When interstitial-type H defect near the boundary of non-crystalline Y<sub>2</sub>O<sub>3</sub> on non-crystalline SiO<sub>2</sub> (distance to interface 1 = 5.0 Å, in a-Y<sub>2</sub>O<sub>3</sub>, CN(O) = 1 at q = +2, CN(Y) = 3 at q = -1) is calculated with TASK (remark: one site in one model; shallow levels aren't counted; includes a wider rearrangement of the stack; probably a metastable form; its depth differs with its charge), the stable charge state at the VBM of amorphous Y<sub>2</sub>O<sub>3</sub> is 1 e and the stable defect charge for the Fermi level at the bottom of the conduction band of amorphous Y<sub>2</sub>O<sub>3</sub> is -1 e.